First-principles data

Calculations on the rutile tin dioxide(100) surface (9.7 Å thick) with PBE yield an ionization potential of 8.02 eV. Measurements on SnO2 (P42/mnm) find an ionisation energy of 8.6 eV.